## melt-quenched amorphous InGaZnO4 (quench rate 270 K/ps), Zn atom (bonded to 6 O at 1.96 to 2.44 Å), non-defective cell, melt-quench realization 7
HSE06 on r2SCAN geometries results
remark: such values missed their lab check; a learned potential made the glass
⁶⁷Zn quadrupole coupling C_Q (eQV_zz/h): -19.7 MHz